{"compound": "initially bare cubic TaN(100), then modified (added O: 10.4 per nm²)", "system": "recoil ejection of O from the surface, kick along the outward normal to the O atom, which has 2 O-Ta bonds to the surface and is outermost, 0.77 nm² cell at 0 K, one trajectory after a recoil of 9.677 eV", "method": "r²SCAN molecular dynamics", "net upward shift of the oxygen atom 5.14 fs into the trajectory [Å]": 0.54, "net upward shift of the oxygen atom 11.28 fs into the trajectory [Å]": 1.06, "net upward shift of the oxygen atom 19.58 fs into the trajectory [Å]": 1.58, "net upward shift of the oxygen atom 30.57 fs into the trajectory [Å]": 2.08, "net upward shift of the oxygen atom 44.23 fs into the trajectory [Å]": 2.56, "net upward shift of the oxygen atom 60.1 fs into the trajectory [Å]": 3.02}